Computed values

At the r²SCAN+rVV10 level, AlMe2(OiPr) adsorbed on fluorinated wurtzite ZnO(10-10), with 11.9 F per nm² (coverage 0.75 per nm², reacted: split into AlC3H7OF (with F from the surface, on F, O and Zn) and C2H6 (unbound), 2 Al-C bonds opened and 1 C-C bond formed) (remark: not checked against measurements; electrons probably enter the slab's conduction band, so it's sensitive to the cell and method; counts from the monomer, though the vapour can be largely dimers; the surface is metastable, as it has a lower form; other products may be lower) shows a reactive adsorption energy from the gas (negative if exothermic) of -3.17 eV.
At the one-shot HSE06 on r²SCAN+rVV10 orbitals and geometries level, a free-standing (100) film of 4 cation layers cut from body-centred tetragonal (P42/mnm) GaN (clean slab, indexed to a 5.5 × 5.5 × 3.2 Å bulk cell) (remark: not checked against measurements; the k-mesh can miss a band edge) shows an electron affinity (from the bulk band edge, mean of both faces) of 3.31 eV.
According to DLPNO-CCSD(T)/CBS//B3LYP-D4 plus ωB97M-V/SMD solvation with no outer waters, the aqueous equilibrium [Ti(H2O)7]⁴⁺ + F⁻ ⇌ [TiF(H2O)5]³⁺ + 2 H2O (remark: the same calculation in ωB97M-V/SMD missed its lab check; the method's mean absolute error on like measurements is 9.5 log units) has a log10 of the binding constant at 25 °C of 41.4.
According to scalar-relativistic PBE0, the isolated neutral Mn–Re diatomic system (CM-frame energies, classical scattering off the repulsive wall of the lowest electronic state found) (remark: not checked against measurements) has a momentum-transfer cross section (at 100 eV) of 3.86 Å², a momentum-transfer cross section (at 300 eV) of 2.58 Å², a momentum-transfer cross section (at 1000 eV) of 1.53 Å² and a momentum-transfer cross section (at 3000 eV) of 0.848 Å².
According to transition-state theory on r²SCAN+rVV10, the reaction Ru(tmm)(CO)3 → Ru(tmm)(CO)2* + CO* (Ru(tmm)(CO)3 = tricarbonyl(trimethylenemethane)ruthenium) at a full inhibitor layer of butylphosphonic acid (bound by BuPO3H2 → PC4H10O3* + ½ H2; 5.7 per nm²), less one molecule per cell, on clean Ru(0001) surface (supercell area 1.57 nm², p_gas = 10 Pa) (remark: not checked against measurements; from a constrained structure, not a true saddle; the final products' energy is unknown; the inhibitors move aside, over an unknown barrier; the reference layer relaxed to a lower form; with estimated vibrations) has a log10 of the net rate per site in s⁻¹, ignoring competing reactions (150 °C) of -34.8, a log10 of the net rate per site in s⁻¹, ignoring competing reactions (250 °C) of -28.4 and a log10 of the net rate per site in s⁻¹, ignoring competing reactions (350 °C) of -24.0.
According to LAK on r²SCAN geometries, an O atom (bonded to 1 In and 3 Zn; 2.78 Å from the defect) at an O vacancy (charge 0; the missing O was bonded to 1 In and 3 Zn; nearest metals Zn at 1.4 Å, Zn at 1.8 Å, In at 2.0 Å, Zn at 2.5 Å and Zn at 3.1 Å) in amorphous In-Zn oxide (In:Zn = 1:3) (remark: such values missed their lab check; a learned potential made the glass; the structure isn't a minimum in HSE06) has a quadrupole coupling C_Q of ¹⁷O of 1.89 MHz.
According to scalar-relativistic r²SCAN, the isolated neutral B–Hg diatomic system (unrestricted formalism, lowest electronic state obtained) has a net number of unpaired spins (1.1 Å apart) of 1, a net number of unpaired spins (1.2 Å apart) of 1, a net number of unpaired spins (1.3 Å apart) of 1, a net number of unpaired spins (1.4 Å apart) of 1, a net number of unpaired spins (1.5 Å apart) of 1 and a net number of unpaired spins (1.6 Å apart) of 1.
According to HSE06, wurtzite AlN with Ca on 4.17% of the cation sites and Si on 4.17% of the cation sites (stress-free, one quasi-random Al44Ca2Si2N48 cell, single domain) (remark: the same calculation in r2SCAN+rVV10 missed its lab check) has a piezoelectric constant d33 of 5.6 pm/V, a piezoelectric constant d31 of -2.3 pm/V, a piezoelectric constant d15 of -3.0 pm/V and a piezoelectric constant d33,f of a clamped film (along c) of 4.17 pm/V.
At the ωB97M(2) with measured sublimation enthalpies and rev-vdW-DF2's formation energy of the solid level, the reaction NiCp2(g) + 2/3 Si3H8(g) → NiSi2(s) + 2 CpH(g) + 5/3 H2(g) (remark: the same calculation in ωB97M-V missed its lab check) shows a reaction enthalpy at 298 K of -1.47 eV.
At the HSE06 on r²SCAN geometries level, an O atom (bonded to 2 In and 1 Ga; 3.13 Å from the defect) at an O vacancy holding one H (charge +1; as H on metal; the missing O was bonded to 3 In; nearest metals In at 1.8 Å, In at 2.2 Å, In at 2.3 Å, In at 3.2 Å and In at 3.6 Å) in amorphous phase of In-Ga-Zn-O with 10:1:1 cation stoichiometry (remark: such values missed their lab check; a learned potential made the glass) shows a quadrupole coupling C_Q of ¹⁷O of 6.54 MHz.
At the r²SCAN+rVV10 level, a C atom (bonded to 3 H and C; one of 3 alike) of gaseous triethylborane (BEt3) (molecule in vacuo) shows a bond length C-H of 1.09 Å and a bond length C-C of 1.53 Å.
At the r²SCAN level, Au-site Re at the (111) ISF in Au (gold) (Fm-3m) (remark: not checked against measurements) shows a segregation energy (on the site nearest the fault plane, negative if bound) of 0.111 eV and a segregation energy (on the lowest site near the fault, negative if bound) of 0.009 eV.